Simulation summary

With r2SCAN shifted to the HSE06 gap, we obtain for CuSr2O2F2 in #139 a refractive index at 589 nm (across c) of 2.37 and a refractive index at 589 nm (along c) of 1.67.

Calculations on tantalum cobalt phosphide (Ta2CoP) in #11 with r²SCAN yield an energy of formation of -0.67 eV per atom.

Calculations on Y3Co2In in P4/mmm with r²SCAN yield a permittivity at 633 nm (ε1) of 6.9 and a permittivity at 633 nm (ε2) of 19.

With r2SCAN+rVV10 shifted to the HSE06 gap, we obtain for Ba2(ClO2)4·7H2O in C2/c an onset of direct absorption at 1 per μm of 4.75 eV, a computed onset above band gap of 0.29 eV, an onset of direct absorption at 10 per μm of 7.15 eV, a direct absorption at 589 nm of 0.00 per μm and an efficiency of an ideal solar cell 0.5 μm thick by direct absorption of 0.0 %.